DFT results

crystal; space group; method; formation energy referenced to the P2/c phases of YTaO4 and LaTaO4 [meV/atom]
LaYTa2O8; #3; DFT-PBE; 13.23